{"compound": "Cd2HgSe3", "space_group": "P3m1, No. 156", "method": "PBEsol0", "theoretical band-gap energy [eV]": 1.0}
{"compound": "W2MoSi6", "space_group": "C222, No. 21", "system": "biaxial ε∥ = -2.4%, (100) plane", "method": "hybrid DFT (HSE06)", "theoretical band-gap energy [eV]": 0.3}